DFT results

formula  case  method  remark  result
(Ca, Hf)-codoped w-GaN with Ca on 16.7% and Hf on 16.7% of cation sites  film orientation (0001), -2% biaxial strain, single quasi-random Ga32Ca8Hf8N48 supercell, lowest unconstrained path located for switching 48 formula units  HSE06 on r2SCAN+rVV10 geometries  -  calculated band gap Eg (at the transition state) 2.6 eV
strontium-doped Hf0.5Zr0.5O2 in the polar Pca2_1 phase, Sr on 3.12% of cation sites with compensating V_O on 1.56% of O sites  (111) film with εxx = εyy = +3% in the film plane, one Zr16Hf15SrO63 SQS supercell, homogeneous reversal, former spacer layers carrying the polarization afterwards and former polar layers acting as spacers  HSE06 on r2SCAN+rVV10 geometries  -  calculated band gap Eg (at the transition state) 5.3 eV
monolayer Ga2S2Se in the α-In2Se3 structure with atomic sequence S–Ga–S–Ga–Se from bottom to top  initialized polar with the tetrahedrally coordinated metal underneath the octahedrally coordinated one, then relaxed  PBEsol with spin-orbit coupling  not checked against measurements  calculated band gap Eg 0.8 eV
P42/nmc tetragonal HfO2:N (3.12% of anion sites) with charge-compensating V_O (1.56% of O sites)  Hf32O61N2 supercell in its lowest-energy orientation, clamped to the 0% biaxially strained (001) plane of the polar phase  GGA-PBEsol  not checked against measurements; the tetragonal cell is distorted, and is tetragonal only on average  calculated band gap Eg (counting any defect levels) 3.5 eV
rutile-type TiO2 with 1 Ga and 1 V substituted on the Ti sublattice per 16-formula-unit cell  space group Cm, lowest-energy configuration sampled, fully relaxed at zero pressure  DD-PBE0 on r2SCAN+rVV10 geometries  not checked against measurements  calculated band gap Eg 2.7 eV
cation-codoped polar orthorhombic HfO2 containing Mg (6.25% of cation sites) and Nb (12.5% of cation sites)  cell and ions relaxed to zero stress, single Hf26Nb4Mg2O64 SQS cell  GGA-PBEsol  not checked against measurements  calculated band gap Eg (counting any defect levels) 2.9 eV
perovskite BaTiO3/BaSnO3 (001) superlattice  3:1 layering, zero stress, Amm2  LDA  not checked against measurements; its symmetry isn't settled  calculated band gap Eg 2.3 eV
lutetium-doped HfO2 in the polar Pca2_1 phase, Lu on 6.25% of cation sites with compensating V_O on 1.56% of O sites  coherent with the (001) plane of the polar phase at 0% biaxial strain, in its own most stable orientation, one SQS supercell (Hf30Lu2O63)  HSE06 on r2SCAN+rVV10 geometries  not checked against measurements  calculated band gap Eg (counting any defect levels) 5.0 eV
lanthanum-doped ZrO2 in the polar Pca2_1 phase, La on 6.25% of cation sites with compensating V_O on 1.56% of O sites  film orientation (001), biaxial strain 0%, one Zr30La2O63 SQS, switching path: uniform, via Pbcm, oxygen through the cation planes  HSE06 on r2SCAN+rVV10 geometries  -  calculated band gap Eg (at the transition state) 4.8 eV
ZrO2 in the polar orthorhombic (Pca2₁) phase with anion-site C (1.56%) and compensating vacancies on 1.56% of the O sites  Zr32CO62 cell at zero stress, coherent polarization reversal via the tetragonal structure  HSE06 on r2SCAN+rVV10 geometries  -  calculated band gap Eg (at the transition state) 3.9 eV
zinc-doped Hf0.5Zr0.5O2, antipolar orthorhombic phase (Pbca), 3.12% of cation sites doped, 1.56% of oxygen sites vacant as compensation  coherent with the (001) plane of the polar phase at +2% biaxial strain, in its own most stable orientation, one SQS supercell (Zr16Hf15ZnO63)  GGA-PBEsol  not checked against measurements  calculated band gap Eg (counting any defect levels) 3.7 eV
perovskite SrTiO3 with 4 Ba for Sr in 8 formula units  one quasi-random cell, (111) film at 0% biaxial strain, space group Cc  HSE06 on r2SCAN+rVV10 geometries  not checked against measurements; for one orientation of the dopants  calculated band gap Eg 3.6 eV